Compound, Symmetry, Case, Theory, Remark, Result
wurtzite aluminum nitride, "P6₃mc, No. 186", "germanium at the nitrogen position (Ge_{N}), total magnetization (μB): 3 for q = +2, 2 for q = +1", r²SCAN, such values missed their lab check, "relaxation energy in charge state +2, from the equilibrium geometry of charge state +1 0.69 eV; Huang-Rhys parameter for charge state +2, from the relaxed geometry of charge state +1 15; accepting-mode phonon energy ħΩ for charge state +2, along the +2/+1 configuration coordinate 37 meV; relaxation energy in charge state +1, from the equilibrium geometry of charge state +2 0.73 eV; Huang-Rhys parameter for charge state +1, from the relaxed geometry of charge state +2 16; accepting-mode phonon energy ħΩ for charge state +1, along the +2/+1 configuration coordinate 37 meV"
gas-phase reaction SiF3(OAc) → SiF3 + OAc, -, -, ωB97M(2)//PBE0-D3(BJ), not checked against measurements, ΔH_diss(298 K) of the bond 523.4 kJ mol⁻¹
α-cristobalite SiO2(101) with 4.9 single silanols per nm², -, "In atom (in Cl3HHfInO2; bonded to 2 O, and to 2 O of the surface) of the adsorbed product of the step In-O-H* + HfCl4 → In-O-HfCl3* + HCl (earlier: InMe3 binds at O-H and loses Me as CH4, then H2O replaces the grafted group's Me with OH, releasing CH4 (twice)), coverage 0.61 per nm²", PBEsol ΔSCF on r²SCAN+rVV10 geometries, not checked against measurements; the product may have lower forms, In 3d5/2 chemical shift with respect to In bonded to 3 C in trimethylindium (TMI) vapor 0.87 eV
"H-covered silicon (001) surface with 2×1 periodicity, apart from the reaction site, containing one subsurface Sb atom just under the reaction site", -, "reaction Si2H6(g) → SiH3* + SiH3* (dissociative adsorption) at the two atoms of one dimer (bare Si and bare Si), 2.36 nm² slab cell", transition-state theory on r²SCAN+rVV10, this method missed its lab check on barriers; a lower path may exist, log10 k_ads→TS (k in s⁻¹) at 800 °C 5.7; log10 k_ads→TS (k in s⁻¹) at 1000 °C 6.7